First-principles data

ordered Hg0.25Zn0.75S in P-43m / HSE (remark: doubtful: it includes the strain energy of another functional's geometry) / formation energy: -0.74 eV/atom
Ru6Si4Zr in P-6m2 / HSE / formation energy: -0.71 eV/atom
ordered NiSn1.25Ge0.75 in P-43m / GGA-PBEsol / formation energy: -0.20 eV/atom
Pb4Se3Te3Zn2 in Cm / SOGGA / formation energy: -0.33 eV/atom